First-principles data

An O atom (bonded to H and C, and to Zn of the surface; donating an H bond to S) of intact adsorbed EtOH on bare zinc-blende ZnS(110) (surface coverage 0.82 nm⁻²) was studied in r2SCAN ΔSCF on r2SCAN+rVV10 geometries (remark: not checked against measurements), where its O 1s core-level binding-energy shift from O bonded to H and C in ethanol vapor equals -0.09 eV, its initial-state part of the O 1s shift (relative to O bonded to H and C in gaseous EtOH) equals 2.04 eV and its final-state (screening) part of the O 1s shift (relative to O bonded to H and C in gaseous EtOH) equals -2.13 eV.
An O atom (neighbours Zn at 2.03 Å (which has 4 O), In at 2.09 Å (4 O), In at 2.11 Å (5 O); 2.53 Å from the defect) at an O vacancy holding one H (charge +1; as H on metal; the missing O was bonded to 2 In and 1 Zn; nearest metals Zn at 1.8 Å, In at 2.0 Å, In at 2.3 Å, In at 3.2 Å and Zn at 3.5 Å) in In-Zn-O in the amorphous phase (In:Zn at. ratio 1:2) was studied in HSE06 ΔSCF on r2SCAN geometries (remark: not checked against measurements; a learned potential made the glass; without the cell's charged background, about 0.2 eV higher per unit of positive charge), where its EB(O 1s) − ⟨EB(O 1s, defect-free film)⟩ equals 0.41 eV.
B on Be's site in wurtzite BeO (P63mc) (charge -1, atom: O with 1 B at 1.53 Å and 3 Be at 1.62 to 1.81 Å, 1.5 Å from the defect) was studied in HSE06 ΔSCF on r2SCAN geometries (remark: such values missed their lab check), where its ΔEB(O 1s) relative to the perfect crystal equals -0.61 eV.
A H_i-Hf_La pair in hexagonal lanthanum oxide (charge +2, on the O site with 4 La at 2.37 to 2.45 Å, atom: O with 1 H at 0.99 Å, 5 La at 2.53 to 2.96 Å and 2 O at 2.64 to 2.88 Å, 1.0 Å from the defect) was studied in r2SCAN ΔSCF (remark: such values missed their lab check), where its O 1s XPS chemical shift vs. the equivalent site in the defect-free crystal equals 2.40 eV, its O 1s core-level binding energy shift relative to the average over O sites in the perfect crystal equals 2.14 eV, its initial-state O 1s binding-energy shift with respect to the corresponding site in the pristine crystal equals 1.46 eV and its final-state contribution to the O 1s core-level shift relative to the same site in the perfect crystal equals 0.94 eV.
The O atom (of those within 4 Å) whose 1s level changes most at an O vacancy holding one H (charge -1; with two electrons trapped on metals) in Ga-Zn-O in the amorphous phase (Ga:Zn at. ratio 1:1) was studied in LAK ΔSCF on r2SCAN geometries (remark: not checked against measurements; a learned potential made the glass; without the cell's charged background, about 0.2 eV higher per unit of positive charge; some sites may ionize in a larger cell; some sites aren't minima in HSE06; some sites include a lasting rearrangement of the glass), where its avg. ΔBE(O 1s) (27 sites, vs. mean O BE of the defect-free film) equals -0.38 eV, its XPS binding-energy shift of O 1s from the oxygen average in the defect-free film (lowest value among 27 sites) equals -1.24 eV, its O 1s chemical shift with respect to the average O 1s binding energy in the defect-free film, highest of 27 sites equals 0.35 eV, its O 1s XPS binding energy shift from the oxygen average of the defect-free film, mean of the 11 sites coordinated to 2 Ga and 1 Zn equals -0.29 eV, its O 1s XPS binding energy shift from the oxygen average of the defect-free film, mean of the 3 sites coordinated to 2 Ga and 2 Zn equals -0.19 eV and its site-averaged O 1s CLS in 3-fold gallium coordination (3 sites, site BE minus mean O BE in the defect-free film) equals -0.34 eV.
Within r2SCAN ΔSCF on HSE06 geometries, the mean line of the regular O atoms inside the amorphous HfO2 in a stack of HfO2/SiO2 on s-Si0.5Ge0.5(001) (pseudomorphic to Si) (remark: one small model of the interface; the alloy is an ordered stand-in; includes this model's interface dipole) is found to have a shift in oxygen 1s binding energy from the average for atoms inside the amorphous SiO2 layer atop the channel of -1.46 eV.
Within r2SCAN ΔSCF, an O atom (neighbours Zn at 1.94 Å (which has 4 O), Zn at 2.05 Å (4 O), In at 2.07 Å (5 O), Zn at 2.13 Å (4 O); 1.94 Å from the defect) at an O vacancy (charge +2; the missing O was bonded to 1 In, 1 Ga and 1 Zn; nearest metals Zn at 1.9 Å, In at 2.2 Å, Zn at 2.5 Å, Ga at 3.1 Å and Zn at 3.4 Å) in a-InGaZnO4 (cooling rate 270 K/ps) (remark: not checked against measurements; a learned potential made the glass; includes a lasting rearrangement of the glass; without the cell's charged background, about 0.2 eV higher per unit of positive charge) is found to have an EB(O 1s) − ⟨EB(O 1s, defect-free film)⟩ of 0.18 eV.
Within PBEsol ΔSCF on r2SCAN+rVV10 geometries, an O atom (bonded to C, and to Hf of the surface; O-C 1.17 Å, O-surface Hf 2.45 Å; one of 2 alike) of intact adsorbed dicobalt hexacarbonyl tert-butylacetylene on bare, unpassivated (-111) surface of the monoclinic polymorph of HfO2 (surface coverage 0.76 nm⁻²) (remark: not checked against measurements; at best metastable, as a reacted form is lower; less sure, as electrons probably drifted into a level that the hole pulls down) is found to have a core-level O 1s binding-energy shift (relative to O bonded to C in gaseous CCTBA) of -1.02 eV.
Within LAK ΔSCF on r2SCAN geometries, an O atom (of a hydroxyl; neighbours Zn at 2.00 Å (which has 4 O), Zn at 2.06 Å (4 O), Ga at 2.12 Å (3 O); H at 0.996 Å; 1.0 Å from the defect) at interstitial H (charge -1; as a hydroxyl; nearest metals Zn at 2.5 Å, Ga at 2.5 Å, Zn at 2.6 Å, Ga at 2.7 Å and Zn at 2.8 Å) in Ga-Zn-O in the amorphous phase (Ga:Zn at. ratio 1:2) (remark: a learned potential made the glass; it may ionize in a larger cell; metals trap two of the electrons, and in HSE06 such forms are almost never as stable as charge +1; without the cell's charged background, about 0.2 eV higher per unit of positive charge) is found to have an EB(O 1s) − ⟨EB(O 1s, defect-free film)⟩ of 1.03 eV.
An O atom (neighbours In at 2.16 Å (which has 5 O), In at 2.18 Å (5 O), Zn at 2.22 Å (5 O), In at 2.29 Å (6 O); 2.15 Å from the defect) at an O vacancy (charge +2; the missing O was bonded to 2 In and 1 Zn; nearest metals Zn at 1.7 Å, In at 2.5 Å, In at 2.6 Å, In at 3.4 Å and In at 3.5 Å) in amorphous InGaZnO_x (In/Ga/Zn molar ratio 10/1/1) was studied in HSE06 ΔSCF on r2SCAN geometries (remark: not checked against measurements; a learned potential made the glass; without the cell's charged background, about 0.2 eV higher per unit of positive charge), where its EB(O 1s) − ⟨EB(O 1s, defect-free film)⟩ equals 0.47 eV.
Within RPBE ΔSCF on r2SCAN+rVV10 geometries, an O atom (bonded to C; one of 7 alike) of intact adsorbed Co2(CO)8 on bare CoSi2(111), ending in a Si-Co-Si trilayer (coverage 0.91 per nm²) (remark: not checked against measurements; at best metastable, as a reacted form is lower; a charge-transfer final state, so the main line may lie higher) is found to have a ΔEB(O 1s) + Φ(adsorbate-free surface), relative to the average over 6 O bonded to C in gaseous Co2(CO)8 of -1.72 eV.
Within LAK ΔSCF on r2SCAN geometries, an O atom (neighbours Zn at 1.89 Å (which has 4 O), In at 2.02 Å (4 O), In at 2.11 Å (5 O); 3.56 Å from the defect) at an O vacancy holding one H (charge +1; as H on metal; the missing O was bonded to 1 In, 2 Ga and 1 Zn; nearest metals Ga at 1.8 Å, In at 2.0 Å, Ga at 2.6 Å, Zn at 3.1 Å and Ga at 3.2 Å) in amorphous InGaZnO_x (In/Ga/Zn molar ratio 3/2/1) (remark: not checked against measurements; a learned potential made the glass; without the cell's charged background, about 0.2 eV higher per unit of positive charge) is found to have an EB(O 1s) − ⟨EB(O 1s, defect-free film)⟩ of 0.07 eV.
An O atom (bonded to Mo, and to Ga of the surface) of intact adsorbed MoO2Cl2 on clean β-Ga2O3(010) surface (surface coverage 0.73 nm⁻²) was studied in PBEsol ΔSCF on r2SCAN+rVV10 geometries (remark: not checked against measurements; the surface is metastable, as it has a lower form; at best metastable, as a reacted form is lower; less sure, as electrons probably drifted into a level that the hole pulls down), where its O 1s BE shift (reference: O attached to Mo in MoO2Cl2 vapor) equals -1.49 eV.
Within PBEsol ΔSCF on r2SCAN+rVV10 geometries, an O atom (in C9H21O3Ti; bonded to C and Ti) of the adsorbed product of the step O-H* + Ti(OiPr)4 → O-Ti(OiPr)3* + iPrOH on (111) facet of In2O3 in the bixbyite structure, hydroxylated to 3.4 bridging OH per nm² (surface coverage 0.56 nm⁻²) (remark: not checked against measurements; the product may have lower forms) is found to have an O 1s XPS chemical shift vs. O bonded to C and Ti in gaseous Ti(O-i-Pr)4 of -0.24 eV.
Within HSE06 ΔSCF on r2SCAN geometries, an O atom (of a hydroxyl; neighbours In at 2.13 Å (which has 5 O), Zn at 2.25 Å (4 O), In at 2.28 Å (6 O); H at 1.018 Å; 1.02 Å from the defect) at interstitial H (charge +1; as a hydroxyl; nearest metals In at 2.5 Å, In at 2.6 Å, Zn at 2.7 Å, In at 2.8 Å and Zn at 2.9 Å) in In-Zn-O in the amorphous phase (In:Zn at. ratio 2:1) (remark: a learned potential made the glass; without the cell's charged background, about 0.2 eV higher per unit of positive charge) is found to have an EB(O 1s) − ⟨EB(O 1s, defect-free film)⟩ of 1.44 eV.
An O atom (bonded to 3 Al at 1.75 to 1.99 Å; 2.7 Å from the defect's centre; 1.3 Å into the amorphous Al2O3 from the interface) at an O vacancy with added H (charge +1; 0.9 Å into the amorphous Al2O3 from the interface) in a stack of amorphous Al2O3 on (-201) β-Ga2O3 was studied in r2SCAN ΔSCF on HSE06 geometries (remark: atoms' shifts narrowly missed their lab check; one small model of the interface; the glass has partly ordered), where its XPS binding-energy shift of O 1s from the same atom's defect-free value equals 0.54 eV.